{"formula": "transition state of the gas-phase ligand exchange Rh(Me-amd)(CO)2 + Zn(C2H5)2 → Rh(C2H5)(CO)2 + Zn(Me-amd)(C2H5)", "case": "singlet path; Me-amd: N,N'-dimethylacetamidinate", "xc": "ωB97X-D3(BJ)", "Rh···N separation in the bond undergoing cleavage [Å]": 2.05, "Mayer bond order of the breaking Rh–N bond": 0.62, "Zn···C separation in the bond undergoing cleavage [Å]": 2.03, "Mayer bond order of the breaking Zn–C bond": 0.86, "length of the developing rhodium–carbon bond [Å]": 2.69, "Mayer bond order of the forming Rh-C bond": 0.20}